First-principles data

We ran PW91 on trigonal ordered Sn0.5Si1.5GeC (P3m1) and found that its DOS within ~0.2 eV of EF is 0.200 states/eV per atom.

When rhombohedral ordered LiTa0.5Nb0.5S3 (R-3) (uniaxial strain ∥ [0001]: -1.5%) is calculated with PBEsol, the DOS within ~0.2 eV of EF is 0.061 states/eV per atom, the energy relative to the unstrained structure is 1.326 meV per atom and the σ (uniaxial, tension positive) is -1.426 GPa.

When CuPt-ordered GaAs0.5Sb0.5 (R3m) is calculated with r²SCAN+D3(BJ), the DOS within ~0.2 eV of EF is 0.011 states/eV per atom.

We ran WC on orthorhombic ordered W0.375Mo0.625 (Cmm2) and found that its DOS within ~0.2 eV of EF is 0.597 states/eV per atom.

When hexagonal PTa (P-6m2) (-2.25% equibiaxial strain in (11-20), other strain components zero) is calculated with PBEsol, the DOS within ~0.2 eV of EF is 0.148 states/eV per atom, the energy relative to the unstrained structure is 29.09 meV per atom and the mean in-plane stress (negative in compression) is -13.73 GPa.

When hexagonal CrN3Ta2 (P-6m2) (at a pressure of 4 GPa) is calculated with LDA, the DOS within ~0.2 eV of EF is 0.447 states/eV per atom.

When orthorhombic Ge2PbSi (Pmm2) (uniaxial strain ∥ [100]: -0.8%) is calculated with PBE, the DOS within ~0.2 eV of EF is 0.092 states/eV per atom, the energy relative to the unstrained structure is 0.423 meV per atom and the σ (uniaxial, tension positive) is -0.595 GPa.

We ran vdW-DF-cx on tetragonal PPbSY (P4/mmm) and found that its DOS within ~0.2 eV of EF is 0.064 states/eV per atom, its Voigt–Reuss–Hill shear modulus is 43.49 GPa, its modulus of elasticity (Hill average) is 109.6 GPa, its single-crystal elastic constant C11 is 141.7 GPa, its single-crystal elastic constant C12 is 76.62 GPa and its single-crystal elastic constant C13 is 19.27 GPa.